| Compound | Symmetry | Case | Method | Result | lab value |
|---|---|---|---|---|---|
| stannite CZSiS | I-42m | (110) biaxial strain, ε_∥ = +1.6%, ε_⊥ = 0 | DFT-HSE06 | computed smallest direct gap 2.409 eV; median energy of the optical transitions 7.268 eV; energy relative to the unstrained cell 5.574 meV/atom; mean in-plane stress, positive in tension 3.593 GPa | unstrained Cu2ZnSiS4 (wurtz-stannite, Pmn21): smallest direct gap 3.48 eV (single crystal, E parallel to c, extrapolated to 0 K, piezoreflectance) |
| Cu2O5Ru | I4mm | - | rev-vdW-DF2 | volume 16.7 Å³ per atom | - |